{"compound": "wurtzite GaN", "space_group": "P63mc", "system": "Si on Ga's site next to interstitial N, charge 0, Cs symmetry, local vibrational mode: the 3rd highest of 11, mostly of atoms other than the defect's N and Si", "method": "PBEsol at r2SCAN's lattice", "harmonic wavenumber [1/cm]": 833}
{"compound": "the gas-phase dissociation GaMe(NCO) → GaMe + NCO", "method": "PBE0-D3(BJ)//ωB97X-D3(BJ)", "remark": "not checked against measurements", "BDE(0 K) [eV]": 2.96}
{"compound": "TiN (100), bare", "system": "reaction [C4H12NSi]* + Mo(NtBu)2(NMe2)2 → NMe2* + [C4H12NSi]Mo(NtBu)2(NMe2)* (Mo(NtBu)2(NMe2)2 = bis(tert-butylimido)bis(dimethylamido)molybdenum) at a full inhibitor layer of bis(dimethylamino)dimethylsilane (bound by SiMe2(NMe2)2 → SiC4H12N* + C2H6N*; 1.1 per nm²), 1.78 nm² of surface per supercell", "method": "r2SCAN+rVV10", "remark": "not checked against measurements; other bonds change too", "reaction energy from the separated reactants to the adsorbed products [eV]": 1.00}
{"compound": "2H-tungsten(IV) sulfide", "space_group": "P6_3/mmc", "system": "substitutional antimony impurity at the tungsten site", "method": "r2SCAN+rVV10 with HSE06 band edges", "remark": "this method missed its lab check on levels", "zero-phonon line for electron capture in charge state 0 [eV]": 1.24, "relaxation energy for electron capture in charge state 0 [eV]": 0.04, "photoluminescence linewidth at 300 K for recombination of a conduction-band electron with the defect in charge state 0 [eV]": 0.11}
{"compound": "CCCCC* → CCCC* + C* step on the tetragonal MoSi2(112) surface with Si termination", "method": "rev-vdW-DF2", "remark": "the surface itself rearranges", "C–C distance at the transition state (breaking bond) [angstrom]": 2.33, "ν_imag of the transition state (magnitude, slab frozen) [1/cm]": 395, "total net Bader charge of the adsorbed species in the TS geometry [e]": -5.58, "ZPE correction to E_a,fwd [eV]": -0.09}
{"compound": "surface-bound Mo(CO)2 on (001)-oriented, Mo/N-terminated beta-phase Mo2N", "method": "RPBE//rev-vdW-DF2", "remark": "the same calculation in rev-vdW-DF2 missed its lab check; the surface itself rearranges", "E_form using solid Mo and CH4, H2O and H2 gases as references [eV]": 3.78}
{"compound": "zinc blende Al0.67Sc0.33N with substitutional O on 6.25% of anions, charge-compensated by cation vacancies on 2.08% of the cation sublattice", "system": "stress-free, Al31Sc16N45O3 SQS supercell, one configuration", "method": "HSE06 on r2SCAN+rVV10 geometries", "remark": "this method missed its lab check", "computed bandgap energy (counting any defect levels) [eV]": 3.06}
{"compound": "reaction Ir(C2H4)2(acac)* + H* → Ir(C2H4)2* + Hacac* on Ir(111)", "system": "Hacac: acetylacetone (enol), acac: acetylacetonate", "method": "r2SCAN+rVV10//rev-vdW-DF2", "remark": "the same calculation in rev-vdW-DF2 missed its lab check; only an estimate, as no saddle converged", "energy barrier measured from the isolated adsorbed reactants [eV]": 0.55}